{"compound": "isolated slab with 8 metal-atom layers built from bulk antipolar Pbca HfO₂ in the (210) orientation", "system": "H₂O adsorbed on both surfaces at 3 per 73 Å² each, indexed to lattice parameters 10.0, 5.2 and 5.0 Å", "method": "one-shot HSE06 on r²SCAN+rVV10 orbitals and geometries", "remark": "not checked against measurements", "relative energy ΔE taking the bulk m-phase (P21/c) and isolated H₂O at 0 K as zero [meV per cation]": 189.3, "ΔE_bulk of the parent phase relative to the m-phase (P21/c) [meV per cation]": 56.9}